Relaxed structures from a DFT study of these cases:
- an As vacancy with added H near the interface of Al2O3 on In-terminated InAs(001)
- an As vacancy near the interface of Al2O3 on In-terminated InAs(001)

They can include metastable forms and reference structures, such as a clean host or a free molecule. Learned potentials proposed many of the starting structures, and made any amorphous part.

A periodic cell (Al62As39H3In48O104, charge -4), relaxed in r2SCAN:
256
Lattice="12.2171 0 0 0 12.2171 0 -0.1269 -0.2775 28.9809" pbc="T T T"
In 3.318 5.449 0.026
In 2.669 0.262 0.323
In 6.338 8.767 0.535
In 8.969 6.155 0.608
In 11.981 9.052 0.554
In 6.179 3.063 0.678
In 9.324 11.81 0.681
As 1.388 4.216 1.428
As 4.449 7.356 1.643
As 1.481 10.632 1.799
As 10.762 1.39 1.899
As 4.422 1.519 1.873
As 7.421 10.642 1.99
As 10.647 7.45 2.118
As 7.562 4.635 2.189
In 3.016 9.008 3.243
In 2.852 3.038 3.337
In 0.093 5.815 3.29
In 9.173 2.949 3.414
In 5.915 -0.022 3.473
In 5.894 6.106 3.526
In 9.053 9.084 3.451
In 0.02 12.105 3.468
As 1.492 7.497 4.814
As 7.567 1.451 4.904
As 4.384 4.496 4.942
As 10.697 4.473 4.93
As 4.452 10.545 4.898
As 10.619 10.611 4.936
As 1.48 1.468 4.966
As 7.505 7.604 4.977
In 6.007 2.978 6.412
In 9.1 6.039 6.416
In 12.149 9.002 6.389
In 12.124 2.932 6.515
In 2.934 6.059 6.496
In 6.03 9.137 6.516
In 2.988 12.114 6.471
In 9.081 12.144 6.474
As 7.515 4.539 7.909
As 1.421 10.567 7.923
As 4.552 1.42 7.963
As 10.577 1.435 8.023
As 1.419 4.505 7.996
As 4.52 7.557 7.99
As 10.58 7.58 7.971
As 7.567 10.64 8.037
In 2.994 2.956 9.454
In 9.012 3.037 9.485
In 6.02 6.013 9.546
In 12.033 5.984 9.504
In 3.011 9.123 9.479
In 12.109 12.05 9.517
In 6.077 -0.034 9.596
In 9.123 9.14 9.595
As 1.418 1.469 10.912
As 1.456 7.525 10.872
As 4.473 4.454 11.039
As 7.559 7.548 11.047
As 7.576 1.537 11.094
As 10.569 4.448 11.063
As 4.49 10.652 11.057
As 10.506 10.769 11.172
In 12.158 9.081 12.328
In 2.941 0.067 12.493
In 2.8 5.918 12.472
In 11.757 2.488 12.569
In 9.04 5.973 12.598
In 6.062 9.122 12.577
In 6.026 3.01 12.653
In 9.435 0.654 12.875
As 7.663 10.849 13.838
As 1.258 4.239 13.908
As 10.816 7.477 13.863
As 4.29 7.57 13.892
As 1.36 10.678 13.922
As 4.488 1.366 14.179
As 7.499 4.537 14.28
In 9.219 9.178 15.088
In 8.714 2.232 15.219
In 3.131 3.231 15.426
In 2.876 9.234 15.445
In -0.021 5.879 15.482
In 5.691 6.017 15.501
H 10.672 0.474 15.581
H 8.221 7.763 15.638
In 5.934 11.769 15.661
In 11.979 11.573 15.768
O 7.002 1.324 16.076
O 4.672 10.068 16.183
O 11.055 9.729 16.251
O 3.986 4.957 16.395
O 10.929 5.144 16.831
O 6.33 7.526 16.88
O 1.381 6.642 16.972
O 1.192 0.048 17.249
Al 5.084 8.7 17.233
O 8.233 9.818 17.234
O 2.429 2.594 17.326
O 8.931 2.583 17.326
O 3.718 7.626 17.28
Al 3.019 5.997 17.462
Al 7.902 8.074 17.51
O 1.743 9.602 17.463
O 9.677 7.711 17.615
Al 7.219 1.29 17.805
O 8.142 5.304 17.838
Al 9.77 5.947 17.751
Al 10.74 9.114 17.838
Al 0.974 1.672 17.914
O 11.524 1.884 17.855
O 6.036 -0.012 18.041
Al 1.369 8.023 18.092
O 8.671 0.426 18.432
Al 1.85 11.108 18.385
Al 8.233 3.71 18.466
Al 8.645 10.919 18.506
Al 9.994 1.734 18.637
O 5.631 9.55 18.64
O 6.745 2.747 18.747
O 10.415 10.605 18.769
Al 2.977 3.13 18.936
O 2.636 4.874 18.924
O 12.003 8.388 18.881
Al 5.074 11.173 19.021
O 3.399 11.433 18.984
O 7.521 7.699 19.264
O 5.509 5.089 19.434
O 2.303 7.384 19.429
O 10.025 5.894 19.493
O 1.651 2.107 19.591
O 9.242 3.034 19.794
Al 6.381 6.471 19.86
O 8.027 10.19 19.949
O 0.768 11.484 19.875
Al 5.825 3.514 20.042
O 4.255 2.62 20.08
Al 11.174 11.476 20.111
Al 6.563 9.108 20.181
O 10.603 0.898 20.271
O 0.216 6.111 20.35
Al 1.95 5.714 20.39
O 5.271 7.767 20.396
O 11.564 3.346 20.518
Al 11.112 4.982 20.505
Al 11.648 7.762 20.526
Al 3.558 7.888 20.54
O 5.548 10.747 20.792
Al 9.081 6.578 20.857
Al 0.879 2.78 21.015
O 9.9 8.127 20.964
O 7.468 6.053 21.227
O 2.999 9.399 21.25
Al 10.103 2.354 21.318
Al 1.539 -0.085 21.389
Al 8.929 9.701 21.413
O 1.751 4.216 21.547
O 3.123 6.472 21.502
O 10.605 10.511 21.496
O 3.295 0.069 21.632
Al 4.233 1.626 21.628
O 6.713 3.558 21.575
O 5.929 1.059 21.658
O 10.113 5.462 21.868
O 0.298 8.246 21.932
O 7.364 8.773 21.929
Al 4.09 10.633 21.949
O 0.829 1.378 22.077
Al 6.601 11.703 22.225
O 8.773 1.638 22.302
O 8.28 11.13 22.348
Al 1.653 9.302 22.473
O 0.857 10.908 22.451
Al 7.086 2.148 22.599
Al 7.099 5.117 22.697
O 3.836 2.688 22.919
O 10.957 2.947 22.943
O 5.3 5.141 22.996
Al 4.059 6.386 22.957
Al 11.424 10.742 23.063
O 4.838 7.897 23.196
O 5.379 10.917 23.189
Al 1.536 4.571 23.324
Al 8.989 0.176 23.433
O 0.151 5.59 23.398
Al 6.553 8.133 23.381
O 10.856 0.19 23.472
O 8.461 4.298 23.51
Al 12.074 1.681 23.618
Al 10.466 4.91 23.571
O 3.031 10.384 23.601
O 7.176 0.564 23.779
Al 0.023 7.407 23.772
O 1.801 8.206 23.806
Al 4.798 3.707 23.915
O 7.257 6.596 23.949
O 2.87 5.558 24.039
O 11.493 9.348 24.134
O 6.343 2.821 24.168
O 1.103 3.12 24.219
O 10.478 6.701 24.261
Al 4.277 11.296 24.459
O 4.49 0.677 25.041
O 6.592 9.065 24.957
Al 2.673 9.157 25.038
O 8.948 11.332 24.952
Al 8.364 3.61 25.122
O 0.641 0.887 25.177
Al 6.509 1.27 25.323
O 10.088 4.144 25.326
O 4.519 4.489 25.545
Al 7.502 10.457 25.523
Al 3.446 5.944 25.727
Al 7.32 6.373 25.742
O 0.384 7.513 25.65
Al 1.337 2.445 25.826
O 3.562 7.753 25.77
O 4.225 10.142 25.791
O 8.201 1.993 25.885
Al 11.981 9.257 25.864
O 1.433 10.132 25.95
Al 10.443 6.875 25.992
O 7.272 4.602 26.145
Al 5.207 8.429 26.159
O 6.456 11.72 26.206
O 11.386 10.915 26.369
Al 0.69 11.761 26.352
O 5.813 6.829 26.471
O 8.742 7.07 26.473
Al 4.121 1.369 26.626
Al 9.707 11.159 26.569
O 5.66 2.222 26.683
O 2.787 2.365 26.693
Al 5.689 4.008 26.767
Al 10.937 4.027 26.849
O 10.711 8.43 26.858
O 8.427 9.943 26.918
O 0.221 3.142 26.954
O 2.308 5.659 27.045
O 11.416 5.717 27.041
Al 0.773 6.609 27.141
Al 5.133 10.96 27.129
Al 8.747 1.799 27.611
O 9.47 0.197 27.718
Al 9.12 8.557 27.743
O 5.542 9.371 27.711
O 4.079 -0.036 27.751
O 0.988 0.332 27.906
O 10.108 2.881 27.9
H 9.171 5.046 28.137
O 5.06 4.269 28.386
O 0.947 7.644 28.482
O 7.542 1.716 28.822
In 12.045 2.052 28.795
O 8.035 7.74 28.914
O 10.063 9.744 28.914

A periodic cell (Al62As39H3In48O104, charge -3, net moment 1 μB), relaxed in r2SCAN:
256
Lattice="12.2171 0 0 0 12.2171 0 -0.1269 -0.2775 28.9809" pbc="T T T"
In 3.305 5.458 0.025
In 2.687 0.209 0.325
In 6.329 8.763 0.523
In 11.967 9.039 0.527
In 8.958 6.147 0.582
In 6.17 3.035 0.652
In 9.29 11.821 0.662
As 1.386 4.213 1.431
As 4.448 7.349 1.64
As 1.469 10.607 1.791
As 10.756 1.37 1.899
As 4.409 1.511 1.866
As 7.415 10.632 1.987
As 10.639 7.435 2.096
As 7.556 4.616 2.158
In 3.015 8.996 3.234
In 2.851 3.033 3.337
In 0.08 5.813 3.275
In 9.174 2.955 3.399
In 9.056 9.074 3.434
In 5.906 -0.033 3.459
In 5.9 6.088 3.511
In 0.026 12.092 3.465
As 1.495 7.479 4.801
As 7.572 1.441 4.878
As 4.391 4.485 4.933
As 10.699 4.465 4.923
As 4.449 10.533 4.888
As 10.621 10.597 4.921
As 1.481 1.458 4.959
As 7.507 7.594 4.959
In 6.019 2.967 6.398
In 9.102 6.04 6.406
In 12.152 8.992 6.377
In 12.127 2.923 6.508
In 2.94 6.045 6.49
In 6.032 9.121 6.503
In 2.987 12.102 6.462
In 9.082 12.133 6.457
As 4.557 1.409 7.943
As 7.524 4.53 7.894
As 1.424 10.554 7.914
As 10.576 1.426 8.007
As 1.42 4.496 7.987
As 4.521 7.549 7.98
As 10.585 7.576 7.966
As 7.567 10.632 8.019
In 2.997 2.942 9.441
In 9.021 3.033 9.473
In 6.029 6.008 9.531
In 12.04 5.978 9.504
In 3.013 9.113 9.475
In 12.115 12.049 9.5
In 6.074 -0.047 9.581
In 9.123 9.145 9.593
As 1.425 1.454 10.906
As 1.455 7.526 10.872
As 4.477 4.448 11.016
As 7.568 7.537 11.035
As 4.493 10.643 11.049
As 7.568 1.537 11.069
As 10.578 4.434 11.054
As 10.523 10.774 11.168
In -0.053 9.079 12.342
In 2.938 0.046 12.497
In 2.814 5.915 12.461
In 11.764 2.474 12.569
In 6.011 2.995 12.638
In 9.056 5.967 12.59
In 6.068 9.11 12.563
In 9.387 0.637 12.866
As 7.65 10.834 13.845
As 1.272 4.246 13.898
As 10.813 7.478 13.868
As 4.319 7.55 13.881
As 1.379 10.649 13.94
As 4.478 1.367 14.175
As 7.498 4.52 14.253
In 9.215 9.175 15.104
In 8.693 2.226 15.212
In 3.134 3.241 15.434
In -0.008 5.882 15.477
In 5.708 6.007 15.519
In 2.892 9.187 15.468
H 10.693 0.47 15.557
H 8.217 7.754 15.636
In 5.919 11.771 15.66
In 11.994 11.567 15.777
O 6.996 1.32 16.072
O 4.687 10.063 16.172
O 11.054 9.731 16.256
O 3.99 4.967 16.404
O 10.947 5.141 16.826
O 6.34 7.514 16.895
O 1.382 6.655 16.97
O 3.723 7.645 17.23
Al 5.104 8.705 17.23
O 8.24 9.805 17.242
O 1.198 0.049 17.253
O 2.43 2.596 17.326
O 8.935 2.581 17.306
Al 3.021 6.015 17.471
Al 7.913 8.059 17.526
O 1.737 9.603 17.469
O 9.687 7.705 17.613
Al 9.786 5.941 17.747
Al 7.211 1.286 17.805
O 11.523 1.876 17.849
O 8.155 5.303 17.812
Al 10.738 9.118 17.846
Al 0.974 1.673 17.916
O 6.026 -0.012 18.033
Al 1.353 8.028 18.099
O 8.666 0.426 18.425
Al 8.236 3.71 18.449
Al 1.849 11.108 18.392
Al 8.646 10.918 18.509
Al 9.993 1.731 18.631
O 5.639 9.55 18.642
O 6.745 2.752 18.736
O 10.416 10.61 18.775
Al 2.977 3.133 18.937
O 2.637 4.876 18.925
O 12 8.396 18.896
Al 5.075 11.172 19.024
O 3.399 11.425 18.99
O 7.531 7.693 19.279
O 5.515 5.093 19.43
O 2.33 7.379 19.404
O 10.024 5.89 19.491
O 1.649 2.112 19.593
O 9.24 3.031 19.779
Al 6.378 6.474 19.874
O 0.767 11.49 19.882
Al 5.83 3.517 20.04
O 8.027 10.193 19.952
O 4.257 2.625 20.08
Al 11.174 11.481 20.117
Al 6.566 9.113 20.19
O 10.601 0.902 20.271
Al 1.952 5.713 20.392
O 0.221 6.125 20.353
O 5.27 7.773 20.401
O 11.56 3.355 20.515
Al 11.117 4.995 20.512
Al 11.645 7.773 20.543
Al 3.556 7.896 20.543
Al 9.076 6.585 20.849
O 5.548 10.75 20.794
Al 0.874 2.784 21.016
O 9.899 8.134 20.967
O 7.467 6.058 21.237
Al 10.1 2.363 21.311
O 2.994 9.403 21.256
Al 1.536 -0.078 21.396
Al 8.929 9.708 21.419
O 3.115 6.483 21.505
O 10.605 10.518 21.506
O 3.293 0.076 21.634
Al 4.232 1.633 21.629
O 6.712 3.563 21.576
O 1.747 4.22 21.551
O 5.928 1.065 21.659
O 10.113 5.476 21.869
O 0.296 8.253 21.949
O 7.363 8.781 21.936
Al 4.087 10.641 21.948
O 0.828 1.387 22.085
Al 6.599 11.71 22.226
O 8.773 1.649 22.301
O 8.278 11.139 22.349
Al 1.653 9.312 22.488
O 0.854 10.917 22.459
Al 7.084 2.155 22.601
Al 7.098 5.123 22.703
O 3.835 2.692 22.924
O 10.958 2.958 22.944
O 5.297 5.149 22.996
Al 4.055 6.393 22.958
Al 11.423 10.752 23.073
O 4.836 7.903 23.205
O 5.374 10.928 23.191
Al 1.531 4.574 23.328
Al 8.989 0.187 23.429
O 0.149 5.595 23.403
Al 6.552 8.138 23.386
O 10.857 0.202 23.48
O 8.463 4.308 23.515
Al 12.071 1.691 23.625
Al 10.461 4.916 23.572
O 3.026 10.393 23.607
O 7.177 0.575 23.782
Al 0.023 7.412 23.778
O 1.797 8.217 23.824
Al 4.797 3.716 23.914
O 2.864 5.564 24.039
O 7.254 6.602 23.959
O 6.343 2.832 24.175
O 1.096 3.128 24.237
O 11.492 9.363 24.153
O 10.48 6.709 24.27
Al 4.272 11.308 24.459
O 8.95 11.341 24.948
O 6.593 9.072 24.962
O 4.493 0.687 25.051
Al 8.357 3.618 25.125
Al 2.677 9.167 25.051
O 0.638 0.894 25.204
Al 6.505 1.278 25.326
O 10.084 4.143 25.333
O 4.514 4.499 25.546
Al 7.505 10.465 25.523
Al 3.436 5.949 25.724
Al 7.326 6.385 25.75
O 0.379 7.517 25.664
Al 1.33 2.454 25.844
O 3.564 7.756 25.781
O 4.227 10.15 25.789
O 8.194 2.001 25.894
Al 11.988 9.266 25.877
Al 10.453 6.888 26
O 1.44 10.143 25.977
O 7.27 4.612 26.154
Al 5.21 8.433 26.16
O 6.461 11.729 26.211
O 11.393 10.921 26.395
Al 0.692 11.774 26.383
O 5.826 6.841 26.492
O 8.751 7.088 26.477
Al 4.118 1.381 26.633
Al 9.712 11.173 26.558
O 5.658 2.234 26.698
O 2.779 2.371 26.715
Al 5.682 4.025 26.77
Al 10.926 4.032 26.857
O 10.725 8.435 26.89
O 8.435 9.956 26.919
O 0.207 3.136 26.981
O 2.306 5.653 27.049
O 11.416 5.718 27.05
Al 0.772 6.606 27.148
Al 5.135 10.968 27.123
Al 8.74 1.799 27.613
O 4.073 -0.034 27.75
O 9.491 0.21 27.713
Al 9.117 8.565 27.746
O 5.539 9.381 27.713
O 10.091 2.894 27.919
O 0.982 0.348 27.951
H 9.149 5.048 28.104
O 5.043 4.27 28.392
O 0.962 7.618 28.505
O 7.546 1.668 28.836
In 12.003 2.059 28.805
O 8.03 7.741 28.916
O 10.045 9.745 28.94

A periodic cell (Al62As39H3In48O104, charge -2), relaxed in r2SCAN:
256
Lattice="12.2171 0 0 0 12.2171 0 -0.1269 -0.2775 28.9809" pbc="T T T"
In 3.295 5.47 0.027
In 2.697 0.182 0.327
In 6.323 8.762 0.512
In 11.954 9.032 0.497
In 6.165 3.012 0.627
In 8.954 6.143 0.56
In 9.259 11.836 0.644
As 1.384 4.213 1.436
As 4.448 7.346 1.641
As 1.459 10.591 1.781
As 10.748 1.36 1.902
As 4.402 1.507 1.861
As 7.41 10.626 1.987
As 7.552 4.601 2.131
As 10.635 7.428 2.077
In 3.011 8.991 3.226
In 2.853 3.033 3.337
In 0.074 5.819 3.261
In 9.174 2.965 3.389
In 9.06 9.07 3.418
In 5.902 12.178 3.449
In 5.907 6.074 3.498
In 0.032 12.085 3.46
As 1.497 7.47 4.794
As 7.577 1.436 4.86
As 4.399 4.48 4.928
As 10.703 4.468 4.917
As 7.51 7.589 4.942
As 4.446 10.526 4.879
As 10.624 10.589 4.909
As 1.483 1.453 4.952
In 6.03 2.962 6.386
In 9.103 6.049 6.399
In 12.155 8.99 6.368
In 9.085 12.128 6.443
In 12.132 2.922 6.5
In 2.947 6.038 6.485
In 6.032 9.111 6.49
In 2.985 12.094 6.453
As 4.56 1.403 7.924
As 7.534 4.527 7.882
As 1.426 10.548 7.909
As 10.578 1.424 7.992
As 1.421 4.494 7.98
As 4.522 7.547 7.973
As 10.588 7.582 7.966
As 7.567 10.628 8.002
In 3.001 2.936 9.429
In 9.033 3.034 9.461
In 6.038 6.007 9.518
In 12.047 5.98 9.503
In 3.015 9.109 9.473
In 12.121 12.056 9.486
In 6.069 -0.057 9.567
In 9.118 9.157 9.596
As 1.435 1.445 10.898
As 1.454 7.533 10.873
As 7.558 1.544 11.04
As 4.481 4.447 10.997
As 10.587 4.427 11.045
As 7.577 7.53 11.028
As 4.496 10.637 11.043
As 10.539 10.787 11.168
In -0.048 9.081 12.359
In 2.937 0.032 12.501
In 2.823 5.914 12.451
In 11.77 2.462 12.559
In 5.997 2.985 12.627
In 9.075 5.966 12.584
In 6.069 9.098 12.553
In 9.324 0.62 12.856
As 1.284 4.25 13.891
As 4.343 7.53 13.876
As 10.815 7.478 13.873
As 7.636 10.816 13.854
As 1.393 10.632 13.955
As 4.472 1.368 14.174
As 7.501 4.504 14.227
In 9.212 9.169 15.12
In 8.669 2.218 15.204
In 3.136 3.25 15.443
H 10.709 0.467 15.534
In 0.004 5.883 15.476
In 5.725 5.994 15.538
In 2.902 9.153 15.484
H 8.214 7.743 15.629
In 5.904 11.771 15.664
In 12.003 11.563 15.789
O 6.989 1.315 16.068
O 4.698 10.056 16.161
O 11.053 9.731 16.261
O 3.997 4.973 16.415
O 10.961 5.138 16.821
O 6.349 7.506 16.904
O 1.387 6.664 16.967
O 3.732 7.655 17.194
Al 5.121 8.707 17.228
O 8.244 9.795 17.246
O 1.203 0.047 17.257
O 2.43 2.595 17.326
O 8.938 2.577 17.285
Al 3.026 6.027 17.485
Al 7.92 8.048 17.54
O 1.735 9.601 17.474
O 9.695 7.701 17.612
Al 9.798 5.936 17.744
Al 7.204 1.282 17.804
O 11.522 1.868 17.839
O 8.165 5.301 17.79
Al 0.973 1.671 17.918
Al 10.739 9.118 17.853
O 6.018 -0.015 18.024
Al 1.343 8.029 18.105
O 8.663 0.424 18.417
Al 8.24 3.708 18.432
Al 1.849 11.106 18.399
Al 8.646 10.916 18.511
Al 9.993 1.726 18.625
O 5.642 9.549 18.643
O 6.746 2.753 18.727
O 10.416 10.611 18.778
Al 2.977 3.131 18.939
O 2.637 4.873 18.927
O 11.999 8.4 18.907
Al 5.075 11.17 19.027
O 3.4 11.421 18.993
O 7.535 7.688 19.289
O 5.521 5.095 19.426
O 2.354 7.37 19.38
O 10.023 5.887 19.49
O 1.646 2.113 19.593
O 9.239 3.027 19.763
Al 6.376 6.476 19.887
O 0.767 11.491 19.887
Al 5.835 3.518 20.037
O 8.027 10.193 19.954
O 4.259 2.627 20.079
Al 11.174 11.481 20.123
Al 6.566 9.114 20.196
O 10.6 0.904 20.267
Al 1.955 5.708 20.395
O 0.226 6.134 20.354
O 5.269 7.776 20.406
O 11.557 3.36 20.512
Al 11.122 5.002 20.515
Al 3.555 7.9 20.543
Al 11.644 7.778 20.555
Al 9.075 6.587 20.848
O 5.547 10.751 20.796
Al 0.869 2.785 21.017
O 9.897 8.136 20.969
O 7.467 6.062 21.245
Al 10.098 2.366 21.305
O 2.989 9.404 21.26
Al 1.534 -0.075 21.402
Al 8.928 9.711 21.423
O 3.108 6.491 21.507
O 10.603 10.521 21.512
O 3.292 0.079 21.637
Al 4.231 1.637 21.63
O 6.711 3.567 21.578
O 1.743 4.22 21.555
O 5.927 1.07 21.661
O 10.115 5.482 21.871
O 7.361 8.785 21.941
Al 4.085 10.644 21.948
O 0.295 8.256 21.962
O 0.827 1.391 22.09
Al 6.597 11.715 22.227
O 8.772 1.655 22.298
O 8.276 11.145 22.35
Al 1.653 9.317 22.498
O 0.852 10.92 22.465
Al 7.084 2.16 22.603
Al 7.096 5.127 22.709
O 3.833 2.694 22.928
O 10.958 2.964 22.943
O 5.294 5.154 22.997
Al 4.052 6.398 22.96
Al 11.422 10.756 23.081
O 4.833 7.907 23.213
O 5.37 10.936 23.193
Al 1.527 4.573 23.332
Al 8.988 0.194 23.426
O 0.147 5.597 23.409
Al 6.55 8.142 23.39
O 10.857 0.208 23.486
O 8.461 4.313 23.52
Al 12.067 1.696 23.63
Al 10.461 4.919 23.575
O 3.022 10.397 23.612
O 7.177 0.584 23.785
Al 0.022 7.413 23.785
O 1.793 8.224 23.838
Al 4.795 3.721 23.914
O 2.859 5.569 24.041
O 7.25 6.606 23.967
O 6.341 2.839 24.182
O 11.489 9.371 24.168
O 1.09 3.132 24.252
O 10.481 6.713 24.28
Al 4.267 11.318 24.458
O 8.951 11.348 24.946
O 6.594 9.077 24.968
O 4.495 0.694 25.06
Al 8.351 3.624 25.129
Al 2.679 9.174 25.059
O 0.635 0.897 25.223
Al 6.501 1.284 25.33
O 10.081 4.141 25.339
O 4.51 4.506 25.548
Al 7.506 10.472 25.523
Al 3.428 5.952 25.723
O 0.376 7.519 25.677
Al 7.33 6.395 25.757
O 3.565 7.758 25.79
O 4.228 10.155 25.788
O 8.187 2.009 25.903
Al 1.323 2.457 25.858
Al 11.992 9.272 25.887
Al 10.461 6.895 26.01
O 1.445 10.148 25.998
O 7.268 4.62 26.162
Al 5.212 8.437 26.162
O 6.464 11.737 26.216
O 11.397 10.921 26.415
Al 0.693 11.78 26.404
O 5.835 6.851 26.512
O 8.756 7.104 26.481
Al 9.716 11.184 26.55
Al 4.114 1.39 26.639
O 5.656 2.243 26.715
O 2.771 2.374 26.733
Al 5.676 4.039 26.773
Al 10.917 4.035 26.865
O 10.739 8.436 26.922
O 8.443 9.968 26.92
O 0.195 3.128 27.003
O 2.306 5.649 27.055
O 11.416 5.717 27.059
Al 5.135 10.975 27.119
Al 0.773 6.602 27.156
Al 8.736 1.8 27.613
O 9.513 0.222 27.708
O 5.535 9.39 27.716
O 4.067 -0.032 27.75
Al 9.114 8.573 27.751
O 10.076 2.905 27.936
O 0.975 0.357 27.983
H 9.134 5.053 28.078
O 5.027 4.273 28.398
O 0.974 7.595 28.527
O 7.552 1.625 28.848
In 11.971 2.058 28.812
O 8.026 7.743 28.92
O 10.028 9.75 28.961
